First-principles data

According to RPBE//rev-vdW-DF2, C adatom on the Ir(111) surface with an initial N areal density of 3.9 nm⁻² (surface cell area 1.03 nm²) (remark: the same calculation in rev-vdW-DF2 missed its lab check on clean surfaces) has a formation energy (against CH4(g) and H2(g)) of 2.33 eV and a change in adsorption energy from the clean surface (positive if weaker) of 0.59 eV.

At the r2SCAN meta-GGA level, an O atom (bonded to 3 In and 1 Zn; 2.77 Å from the defect) at an O vacancy (charge 0; the missing O was bonded to 2 In and 2 Zn; nearest metals Zn at 1.4 Å, In at 1.8 Å, Zn at 1.9 Å, In at 2.5 Å and In at 3.5 Å) in amorphous indium gallium zinc oxide with an atomic ratio of In:Ga:Zn = 2:1:3 (remark: not checked against measurements; a learned potential made the glass; with the core hole its sign may differ) shows an initial-state O 1s binding-energy shift (relative to its element's mean in the defect-free film) of -0.31 eV and an initial-state O 1s binding-energy shift (relative to the same atom without the defect) of -0.12 eV.

At the r²SCAN+rVV10 level, a substrate-free Hf0.5Zr0.5O2 film with a thickness of 6 cation layers, cut parallel to the (100) plane of the polar Pca21 crystal (polarization on c, alternating Hf and Zr layers, (1×2) cell, bare surfaces, 2 Lu-for-Hf substitution and 1 O vacancy per 51 Å² cell, dopants in the middle layers) (remark: not checked against measurements; includes a rearrangement of a face; its sign can depend on which middle layer the dopants took) shows a change on doping in the vacuum-level step (face with the higher vacuum level before doping minus face with the lower vacuum level before doping) of -0.38 eV.

At the rev-vdW-DF2 level, the reaction HI* → H* + I* on Ru(0001) precovered with 6.9 Cl per nm² (1.02 nm² cell) (remark: this method missed its lab check on clean surfaces' barriers; the clean surface's value is doubtful) shows an energy of the transition state less that on the clean surface, both relative to the gas of 0.67 eV.

At the rev-vdW-DF2 level, the band of the antisymmetric Si-O stretch of O bonded to two Si (one mode per cell) at the reacting site before the step O-SiMe3* + AlMe2(OiPr) → O-AlMe(OiPr)* + SiMe4 (earlier: SiMe3(NMe2) binds at O-H and loses NMe2 as HNMe2) on (101) surface of α-cristobalite SiO2 with 4.9 Q³ silanols/nm² (cell area 1.6 nm²) shows a mean length of the stretching bonds of 1.640 Å.

At the HSE06 hybrid DFT level, Mo on Zr's site in monoclinic ZrO2 (P21/c) (in its lowest form at each charge) (remark: not checked against measurements) shows a relaxation volume (charge 0) of -3.7 Å³.

According to RPBE//rev-vdW-DF2, the reaction Cu(P(CH3)3)(acac)* → Cu(acac)* + P(CH3)3* on Al-terminated θ-CuAl2(001) precovered with 15.9 Al per nm² (1.83 nm² cell, acac: acetylacetonate) (remark: the clean surface was searched harder than the layer; it binds differently on the clean surface; the clean surface's value is doubtful; the top lies below the separated reactants or products) has an energy of the transition state less that on the clean surface, both relative to the gas of 0.16 eV.

At the binary-encounter-Bethe (BEB) theory on G0W0 levels//ωB97X-D3(BJ) level, gaseous SiCl(OSiH3) (name: chloro(siloxo)silicon) (remark: not checked against measurements) shows an electron energy at the peak of the ionization cross section of 68 eV.